Computed values

Crystal, System, Functional, Remark, Decadic logarithm of the barrier-crossing frequency per vacant site in s⁻¹ from the gas at 1 Torr and 25 °C, Decadic logarithm of the barrier-crossing frequency per vacant site in s⁻¹ from the gas at 1 Torr and 250 °C, Decadic logarithm of the barrier-crossing frequency per vacant site in s⁻¹ from the gas at 1 Torr and 600 °C, Common logarithm of the rate coefficient in s⁻¹ for crossing the barrier from the adsorbed state at 25 °C
Si(110) with a monolayer of H (one on each outermost Si atom), "etch step (*Si)(*SiH)2SiH + NH3(g) → (*SiH)2SiH(NH2) + *SiH (NH3 breaking the Si-Si back bond), in-plane cell area of 1.25 nm²", transition-state theory on HSE06-D3(BJ)//r2SCAN+rVV10 with a ωB97M-V cluster correction, r2SCAN+rVV10 missed its lab check on barriers, -16.2, -8.3, -3.9, -10.7